First-principles data

BaYCo4O7 (Cmc21) by r²SCAN+U → Ba 5p PDOS per atom integrated over occupied states 5.9, occupied Ba 5p band center relative to the valence band maximum -12.19 eV, Y 4d PDOS per atom integrated over occupied states 1.2, occupied Y 4d band center relative to the valence band maximum -3.52 eV, Co 3d PDOS per atom integrated over occupied states 7.1, occupied Co 3d band center relative to the valence band maximum -3.16 eV
Ca₅Sb₃F (I4/mcm, tetragonal) by r²SCAN+rVV10 → electron density-of-states effective mass 1.3 m₀, Nc at room temperature 3.8e+19 cm⁻³, energy distance from the lowest conduction band to the next 0.32 eV, effective mass (holes) 0.36 m₀, effective hole mass for density of states calculations 0.70 m₀, effective DOS Nv (T = 300 K) 1.5e+19 cm⁻³